Simulation summary

At the DFT-HSE06 level, AuCs5O2S (P4/mmm) shows a calculated minimum direct energy gap of 2.379 eV and a 50th-percentile optical transition energy of 7.897 eV.